When C20H31N8O11V3Zn2 (space group #1) is calculated with r2SCAN+rVV10, the elastic constant C45 is -1.5 GPa, the elastic constant C46 is 4.2 GPa and the elastic constant C56 is 1.7 GPa.
We ran DFT-r2SCAN on CaRu4P12 (space group Im-3) and found that its P–P nearest-neighbor distance is 2.27 Å, its minimum ruthenium–phosphorus bond distance d_min is 2.36 Å and its minimum calcium–phosphorus bond distance d_min is 3.11 Å.
When TlPbI2Cl (space group #63) is calculated with r2SCAN+rVV10 shifted to the HSE06 gap, the absorption threshold for vertical transitions at α = 1 μm⁻¹ is 3.27 eV, the theoretical offset of the absorption onset above the band gap is 0.16 eV, the absorption threshold for vertical transitions at α = 10 μm⁻¹ is 3.72 eV, the direct-transition absorption coefficient α(589 nm) is 0.00 per μm and the η_max of an ideal 0.5 μm thick solar cell (direct transitions only) is 2.3 %.
When CaMo6Se8 (calcium molybdenum selenide) (space group #148) is calculated with DFT-r2SCAN, the minimum molybdenum–selenium bond distance d_min is 2.52 Å and the minimum calcium–selenium bond distance d_min is 2.84 Å.
We ran DFT-r2SCAN on ScMgGa4 (space group Immm) and found that its compression modulus is 74 GPa.
We ran r2SCAN+rVV10 on VN3S2Cl2 (space group P-1) and found that its theoretical minimum direct energy gap is 0.87 eV.
When Li3Sc2TiS6 (lithium scandium titanium sulfide) (space group #12) is calculated with DFT-r2SCAN, the E_hull is 18 meV per atom, the E_coh per atom is 4.81 eV/atom and the density ρ is 2.78 g/cm^3.
When IO3 (space group #2) is calculated with r2SCAN+rVV10, the theoretical minimum direct energy gap is 2.57 eV and the theoretical band-gap energy (incl. SOC) is 2.49 eV.
When CaBePH (space group P3m1) is calculated with DFT-r2SCAN, the formation energy from the elements is -0.89 eV/atom.
When FrCaAsO4 (space group #11) is calculated with DFT-r2SCAN, the effective mass of electrons is 0.42 m_e.
When intermetallic ZrPd6Ag (space group #123) is calculated with DFT-r2SCAN, the rigidity modulus is 53.1 GPa, the Young's modulus (Y) is 144 GPa, the Poisson's coefficient ν is 0.36, the density ρ is 11 g/cm^3, the bulk modulus is 166 GPa and the A^U is 1.8.
When CuFeRhS4 (copper iron rhodium sulfide) (space group #91) is calculated with DFT-HSE06, the theoretical minimum direct energy gap is 0.50 eV.